First-principles data

- subsurface interstitial S under the ferromagnetic Co(0001) surface, 2.1 S atoms/nm², lowest-energy site 2.15–4.3 Å below the surface: rev-vdW-DF2 (remark: metastable, as a structure with a displaced host atom lies lower) vertical position of S above the clean surface's outermost atoms -2.68 angstrom, shortest S–Co distance 1.99 angstrom, q_Bader(S) -0.61 e, change in the slab's magnetic moment -1.3 μB
- transition state for S diffusion into Si-terminated TaSi2(10-12), sulfur coverage 1.0 nm⁻², connecting the most favorable sites at most 2.15 Å and 2.15–4.3 Å beneath the surface: rev-vdW-DF2 (remark: the saddle leads to a state with a displaced host atom) vertical position of S above the clean surface's outermost atoms -3.67 angstrom, shortest S–Si distance 2.19 angstrom, shortest S–Ta distance 2.24 angstrom, q_Bader(S) -1.29 e